crystal	case	method	remark	result
the aqueous cleavage of the Si-O bond of Si(OH)2-O in the ring Si(OH)2O(SiH2O)2 (a cluster model of strained SiO2) by H2PO4⁻	3 further explicit waters, etchant at 1 mol/L, associative path	ωB97M-V/C-PCM//B3LYP-D4	this method missed its lab check; the change with temperature is unreliable	decadic logarithm of the Eyring–Polanyi rate per bond in s⁻¹ at 80 °C with etchant at 1 mol dm⁻³ 3.9; decadic logarithm of the Eyring–Polanyi rate per bond in s⁻¹ at 160 °C with etchant at 1 mol dm⁻³ 3.6
aqueous cleavage of the Si-O bond of Si(OH)3-OB(OH)3⁻ (a cluster model of borosilicate glass) by HF with H3PO4	3 additional explicit water molecules, 1 M preassociated etchant, associative pathway	r²SCAN-D4/SMD//B3LYP-D4	this method missed its lab check; the change with temperature is unreliable	log10(k$_{Eyring}$/s⁻¹) per bond at 80 °C with 1 mol/L pre-associated etchant 4.3; log10(k$_{Eyring}$/s⁻¹) per bond at 160 °C with 1 mol/L pre-associated etchant 5.8
In–O bond cleavage in InF$_2$(H$_2$O)-OIn(OH)$_2$(H$_2$O) (a cluster model of In$_2$O$_3$) by H$_2$O$_2$ in aqueous solution with the reagent's O–O bond left intact	with 3 extra explicit water molecules and 1 M etchant, route where the new group first attaches to the metal	PBE0-D3(BJ)/SMD//B3LYP-D4	this method missed its lab check; the change with temperature is unreliable; a structure keeps a stray imaginary mode; the metal has fewer neighbors than in many solids, so may react far more easily than its film; the metal may hold too few waters; ωB97M-V's barriers on metals are below measured ones; forms with a further bridge, which can be much lower, were left out	decadic logarithm of the Eyring–Polanyi rate per bond in s⁻¹ at 80 °C with etchant at 1 mol dm⁻³ 6.2
the aqueous cleavage of the Si-Si bond of Si(SiH3)2(OH)-SiH3 (a cluster model of silicon) by NH3	3 further explicit waters, etchant at 1 mol/L, associative path	ωB97M-V/C-PCM//B3LYP-D4	this method missed its lab check; the change with temperature is unreliable; rough, as its top isn't a saddle	decadic logarithm of the Eyring–Polanyi rate per bond in s⁻¹ at 80 °C with etchant at 1 mol dm⁻³ -6.7
F⁻-induced cleavage of the Si-C bond of SiF$_3$-CH$_2$OH in water (cluster model of an as-deposited or plasma-treated low-k film)	3 added explicit waters, c(etchant) = 1 mol/L, along the associative path	DLPNO-CCSD(T)/CBS//B3LYP-D4 plus ωB97M-V/SMD solvation	this method missed its lab check; the change with temperature is unreliable	decadic logarithm of the Eyring–Polanyi rate per bond in s⁻¹ at 80 °C with etchant at 1 mol dm⁻³ -7.1
wet-etch step in which aqueous HF cleaves the Si-H bond on silicon (modeled as the cluster Si(SiH$_3$)$_3$-H)	1 additional explicit water molecule(s), etchant 1 mol/L, direct mechanism without adduct	DLPNO-CCSD(T)/CBS//B3LYP-D4 plus ωB97M-V/SMD solvation	this method missed its lab check; the change with temperature is unreliable	decadic logarithm of the Eyring–Polanyi rate per bond in s⁻¹ at 80 °C with etchant at 1 mol dm⁻³ -13.2
aqueous Si(SiH$_3$)$_3$–Cl + H2O reaction (Si–Cl cleavage, cluster model of Si following a halogen etch)	no-adduct direct mechanism, +1 explicit H2O, neat water	r²SCAN-D4/SMD//B3LYP-D4	this method missed its lab check; the change with temperature is unreliable; rough, as its top isn't a saddle; a lower path may exist	log₁₀(k$_{TST}$/s⁻¹) per bond (pure H₂O, 80 °C) -0.5; log₁₀(k$_{TST}$/s⁻¹) per bond (pure H₂O, 160 °C) 0.7
hydrolytic Si–H bond scission in SiH$_2$(SiH$_3$)–H promoted by the acid H$_3$O⁺ in aqueous solution (silicon cluster model)	reactants plus 3 explicit H2O, etchant conc. 1 M, direct non-adduct route	ωB97M-V/C-PCM//B3LYP-D4	this method missed its lab check; the change with temperature is unreliable; probably too high, as the hydronium must stay beside the bond	decadic logarithm of the Eyring–Polanyi rate per bond in s⁻¹ at 80 °C with etchant at 1 mol dm⁻³ -8.2; decadic logarithm of the Eyring–Polanyi rate per bond in s⁻¹ at 160 °C with etchant at 1 mol dm⁻³ -6.0
the aqueous cleavage of the Si-O bond of Si(CH2Cl)(CH3)2-OSiH3 (a cluster model of a silylated oxide or low-k film) by F⁻	3 further explicit waters, etchant at 1 mol/L, associative path	ωB97M-V/C-PCM//B3LYP-D4	this method missed its lab check; the change with temperature is unreliable	decadic logarithm of the Eyring–Polanyi rate per bond in s⁻¹ at 80 °C with etchant at 1 mol dm⁻³ -0.5
aqueous Si-Si cleavage reaction between HF and the SiH$_2$(SiH$_3$)-SiH$_3$ cluster model of silicon	with 1 more explicit water and 1 M etchant, adduct-forming associative path	LC-ωPBE-D3(BJ)/SMD//B3LYP-D4	this method missed its lab check; the change with temperature is unreliable	decadic logarithm of the Eyring–Polanyi rate per bond in s⁻¹ at 80 °C with etchant at 1 mol dm⁻³ -12.2
acid hydrolysis of the Si-C bond of Si(OH)$_3$-C$_2$H$_5$ by H$_3$O⁺ in water (cluster model of an as-deposited or plasma-treated low-k film)	microsolvated by 3 additional H2O, c(etchant) = 1 mol/L, dissociative path	ωB97M-V/C-PCM//B3LYP-D4	this method missed its lab check; the change with temperature is unreliable; probably too high, as the hydronium must stay beside the bond	decadic logarithm of the Eyring–Polanyi rate per bond in s⁻¹ at 80 °C with etchant at 1 mol dm⁻³ -13.4; decadic logarithm of the Eyring–Polanyi rate per bond in s⁻¹ at 160 °C with etchant at 1 mol dm⁻³ -10.3
the aqueous cleavage of the Si-H bond of Si(SiH3)2(OH)-H (a cluster model of silicon) by OH⁻ with N(CH3)4⁺	3 further explicit waters, etchant at 1 mol/L, its parts already together, associative path	PBE0-D3(BJ)/SMD//B3LYP-D4	this method missed its lab check; the change with temperature is unreliable; rough, as its top isn't a saddle	log10(k$_{Eyring}$/s⁻¹) per bond at 80 °C with 1 mol/L pre-associated etchant 3.5
acid hydrolysis of the Si–Cl bond in Si(SiH$_3$)$_3$–Cl (a cluster model of halogen-etched silicon) by H$_3$O⁺ in aqueous solution	1 additional explicit water molecule(s), etchant 1 mol/L, direct mechanism without adduct	DLPNO-CCSD(T)/CBS//B3LYP-D4 plus ωB97M-V/SMD solvation	this method missed its lab check; the change with temperature is unreliable; rough, as its top isn't a saddle; with so few waters the barrier may be far off	decadic logarithm of the Eyring–Polanyi rate per bond in s⁻¹ at 80 °C with etchant at 1 mol dm⁻³ -6.6; decadic logarithm of the Eyring–Polanyi rate per bond in s⁻¹ at 160 °C with etchant at 1 mol dm⁻³ -4.4
wet-etch step in which aqueous OH⁻ breaks the In-As bond of the InAs cluster model In(OH)$_2$(H$_2$O)-AsH$_2$	1 extra explicit H2O, 1 M etchant, hydrolysis	LC-ωPBE-D3(BJ)/SMD//B3LYP-D4	this method missed its lab check; the change with temperature is unreliable; the metal has fewer neighbors than in many solids, so may react far more easily than its film; the metal may hold too few waters; with so few waters the barrier may be far off; ωB97M-V's barriers on metals are below measured ones	decadic logarithm of the Eyring–Polanyi rate per bond in s⁻¹ at 80 °C with etchant at 1 mol dm⁻³ -2.6
the aqueous cleavage of the Ga-As bond of Ga(OH)2(H2O)-AsH2 (a cluster model of GaAs) by OH⁻	2 further explicit waters, etchant at 1 mol/L, hydrolysis	PBE0-D3(BJ)/SMD//B3LYP-D4	this method missed its lab check; the change with temperature is unreliable; the metal has fewer neighbors than in many solids, so may react far more easily than its film; the metal may hold too few waters; ωB97M-V's barriers on metals are below measured ones	decadic logarithm of the Eyring–Polanyi rate per bond in s⁻¹ at 80 °C with etchant at 1 mol dm⁻³ -0.5
aqueous cleavage of the Si-N bond of Si(OSi(OH)3)(OH)2-NHSiH3 (a cluster model of nitride with silica on it) by HO2⁻ (keeping its O-O bond)	3 added explicit waters, c(etchant) = 1 mol/L, along the associative path	r²SCAN-D4/SMD//B3LYP-D4	this method missed its lab check; the change with temperature is unreliable; ωB97M-V's Si-N barriers are far below those from measured etch rates	decadic logarithm of the Eyring–Polanyi rate per bond in s⁻¹ at 80 °C with etchant at 1 mol dm⁻³ 7.3